Computed values

At the PBE0-D3(BJ)//ωB97X-D3(BJ) level, the gas-phase dissociation SiMe2(tBu) → SiMe(tBu) + CH3 (remark: not checked against measurements) shows a bond strength (BDE, 0 K) of 2.87 eV.
According to CCSD(T)//ωB97X-D3(BJ), the gas-phase dissociation In(vinyl)2 → In(vinyl) + C2H3 (remark: not checked against measurements) has a bond strength (BDE, 0 K) of 1.35 eV.
At the B2GP-PLYP-D3(BJ)//ωB97X-D3(BJ) level, the gas-phase dissociation Hf(CH2SiMe3)Cl3 → Hf(CH2SiMe3)Cl2 + Cl (remark: not checked against measurements) shows a bond strength (BDE, 0 K) of 5.45 eV.
According to CCSD(T)//ωB97X-D3(BJ), the gas-phase dissociation CrO → Cr + O (remark: not checked against measurements; some of this molecule's thresholds have a large triples correction) has a bond strength (BDE, 0 K) of 4.58 eV.
According to B2GP-PLYP-D3(BJ)//ωB97X-D3(BJ), the gas-phase dissociation SiH2(nBu) → SiH2 + nBu (remark: not checked against measurements) has a bond strength (BDE, 0 K) of 2.64 eV.
At the B2GP-PLYP-D3(BJ)//ωB97X-D3(BJ) level, the gas-phase dissociation BMe2(NH2) → BMe(NH2) + CH3 (remark: not checked against measurements) shows a bond strength (BDE, 0 K) of 4.34 eV.
At the ωB97M-V//ωB97X-D3(BJ) level, the gas-phase dissociation SnCl3(OtBu) → SnCl3 + OtBu (remark: not checked against measurements) shows a bond strength (BDE, 0 K) of 3.19 eV.
According to PBE0-D3(BJ)//ωB97X-D3(BJ), the gas-phase dissociation CuH(hfac) → Cu(hfac) + H (hfac: hexafluoroacetylacetonato) (remark: not checked against measurements; the double hybrid and the other functionals disagree) has a bond strength (BDE, 0 K) of 1.78 eV.
According to B2GP-PLYP-D3(BJ)//ωB97X-D3(BJ), the gas-phase dissociation Ru(CO)4(NCMe) → Ru(CO)3(NCMe) + CO (NCMe: acetonitrile) (remark: not checked against measurements) has a bond strength (BDE, 0 K) of 1.17 eV.
At the ωB97M-V//ωB97X-D3(BJ) level, the gas-phase dissociation Pt(CO)2(PH3) → Pt(CO)2 + PH3 (remark: not checked against measurements) shows a bond strength (BDE, 0 K) of 0.89 eV.
According to PBE0-D3(BJ)//ωB97X-D3(BJ), the dissociation of gaseous Co(CO)2(NO)(PH3) into Co(CO)2(NO) and PH3 (remark: not checked against measurements) has a bond strength (BDE, 0 K) of 1.24 eV.
At the B2GP-PLYP-D3(BJ)//ωB97X-D3(BJ) level, the gas-phase dissociation ReF4 → ReF3 + F (remark: not checked against measurements) shows a bond strength (BDE, 0 K) of 4.59 eV.
According to r2SCAN-D4//ωB97X-D3(BJ), the gas-phase dissociation CoCl2(OMe2) → CoCl2 + Me2O (remark: not checked against measurements) has a bond strength (BDE, 0 K) of 0.83 eV.
According to B2GP-PLYP-D3(BJ)//ωB97X-D3(BJ), cleavage of the SiF2I–F bond in gas-phase SiF3I (remark: not checked against measurements) has a bond strength (BDE, 0 K) of 6.66 eV.
At the PBE0-D3(BJ)//ωB97X-D3(BJ) level, the gas-phase dissociation ScCl3(OMe2) → ScCl3 + Me2O (remark: not checked against measurements) shows a bond strength (BDE, 0 K) of 1.44 eV.
According to B2GP-PLYP-D3(BJ)//ωB97X-D3(BJ), the gas-phase dissociation MnCp(OH) → Mn(OH) + Cp (remark: not checked against measurements) has a bond strength (BDE, 0 K) of 3.30 eV.
At the PBE0-D3(BJ)//ωB97X-D3(BJ) level, the gas-phase dissociation Ta(NEtMe) → Ta + NEtMe (remark: not checked against measurements; an atom's spin-orbit lowering may be too small) shows a bond strength (BDE, 0 K) of 3.54 eV.
At the r2SCAN-D4//ωB97X-D3(BJ) level, the gas-phase dissociation RhCp(C2Me2)(CO) → RhCp(CO) + MeC≡CMe (C2Me2: 2-butyne) (remark: not checked against measurements; a ground state's spin is unsure) shows a bond strength (BDE, 0 K) of 2.07 eV.
At the r2SCAN-D4//ωB97X-D3(BJ) level, the dissociation of gaseous CF3SO3H into CF3SO2 and OH (parent molecule: trifluoromethanesulfonic acid) (remark: not checked against measurements) shows a bond strength (BDE, 0 K) of 3.51 eV.
According to B2GP-PLYP-D3(BJ)//ωB97X-D3(BJ), cleavage of the Ir(OH)2–O bond in gas-phase IrO(OH)2 (remark: not checked against measurements; includes a large, rough spin-orbit shift; a ground state's spin is unsure) has a bond strength (BDE, 0 K) of 5.08 eV.
According to B2GP-PLYP-D3(BJ)//ωB97X-D3(BJ), the gas-phase dissociation GeCpMe3 → GeCpMe2 + CH3 (remark: not checked against measurements) has a bond strength (BDE, 0 K) of 3.37 eV.
According to ωB97M-V//ωB97X-D3(BJ), the gas-phase dissociation AlMe2Cl → AlMe2 + Cl (remark: not checked against measurements) has a bond strength (BDE, 0 K) of 5.37 eV.
According to CCSD(T)//ωB97X-D3(BJ), the gas-phase dissociation TeCl(OMe) → TeCl + OCH3 (remark: not checked against measurements) has a bond strength (BDE, 0 K) of 2.30 eV.
According to ωB97M-V//ωB97X-D3(BJ), the gas-phase dissociation AlMe2(GeH3) → AlMe2 + GeH3 (remark: not checked against measurements) has a bond strength (BDE, 0 K) of 3.02 eV.
At the B2GP-PLYP-D3(BJ)//ωB97X-D3(BJ) level, cleavage of the TaCl2–O bond in gas-phase TaOCl2 (remark: not checked against measurements; a ground state's spin is unsure) shows a bond strength (BDE, 0 K) of 8.27 eV.
At the r2SCAN-D4//ωB97X-D3(BJ) level, cleavage of the TiCl2(NCO)–Cl bond in gas-phase TiCl3(NCO) (remark: not checked against measurements) shows a bond strength (BDE, 0 K) of 4.22 eV.
According to B2GP-PLYP-D3(BJ)//ωB97X-D3(BJ), cleavage of the CH3CHCF3–H bond in gas-phase CF3CH2CH3 (parent molecule: 1,1,1-trifluoropropane) (remark: not checked against measurements) has a bond strength (BDE, 0 K) of 4.20 eV.
According to ωB97M-V//ωB97X-D3(BJ), the gas-phase dissociation GaMe(OtBu) → GaMe + OtBu (remark: not checked against measurements) has a bond strength (BDE, 0 K) of 2.31 eV.
According to r2SCAN-D4//ωB97X-D3(BJ), cleavage of the SnF–Cl bond in gas-phase SnFCl (remark: not checked against measurements) has a bond strength (BDE, 0 K) of 4.09 eV.
At the r2SCAN-D4//ωB97X-D3(BJ) level, the gas-phase dissociation SnMe2(NH2)2 → SnMe(NH2)2 + CH3 (remark: not checked against measurements) shows a bond strength (BDE, 0 K) of 2.48 eV.
According to B2GP-PLYP-D3(BJ)//ωB97X-D3(BJ), cleavage of the TaO–O bond in gas-phase TaO2 (remark: not checked against measurements) has a bond strength (BDE, 0 K) of 6.86 eV.
According to ωB97M-V//ωB97X-D3(BJ), cleavage of the NNN–H bond in gas-phase HN3 (parent molecule: hydrazoic acid) (remark: not checked against measurements) has a bond strength (BDE, 0 K) of 3.78 eV.